First-principles data

KNaTl2Cl8 [I-4] (-3% uniaxial strain along [100]) was studied in PBEsol+D3(BJ) (remark: doubtful), where its hole mass (harmonic mean over directions) equals 1.905 m_e.

Within mBEEF, Br1 P1 Pb1 Sr1 [R3m, no. 160] ([1-100] axis strained uniaxially by +1%) is found to have a hole mass (harmonic mean over directions) of 0.963 m_e.

C1 O2 [P4_2/mnm, no. 136] (at a pressure of 0.5 GPa) was studied in MGGAC (remark: doubtful), where its hole mass (harmonic mean over directions) equals 3.191 m_e.

MgInAsSe [R3m] was studied in DFT-LDA, where its hole mass (harmonic mean over directions) equals 0.111 m_e.